DFT results

With HISS, we obtain for Cl interstitial in an amorphous In-Zn mixed oxide (In:Zn = 5:1 by moles of metal) (E_F at the CBM, referenced to ½Cl₂) (remark: a learned potential made the glass; not checked against measurements) a standard deviation of the site-dependent formation energy for the charge state q = -1 of 0.60 eV.

Calculations on a substitutional chlorine impurity (Cl_O) in amorphous InGaZnO₄ prepared by melt quenching at 3 K/ps (E_F at the CBM, chemical potentials referenced to ½Cl₂ and ½O₂) with DD-PBE0 (remark: a learned potential made the glass; not checked against measurements) yield a standard deviation of the site-dependent formation energy for the charge state q = +1 of 0.63 eV.

Calculations on oxygen vacancy in amorphous In–Ga–Zn–O (In:Ga:Zn = 3:1:1) (E_F at the CBM, referenced to ½O₂) with HSE06 (relaxed in HSE06) (remark: a learned potential made the glass; not checked against measurements; some of its traps are shallow in r2SCAN, and may ionise in a larger cell) yield a standard deviation of the site-dependent formation energy for the charge state q = 0 of 0.42 eV.

With HISS, we obtain for a-In₂O₃ with interstitial O (E_F at the CBM, referenced to ½O₂) (remark: a learned potential made the glass; not checked against measurements, and a related check on crystals missed) a standard deviation of the site-dependent formation energy for the charge state q = 0 of 0.29 eV and a standard deviation of the site-dependent formation energy for the charge state q = -2 of 0.59 eV.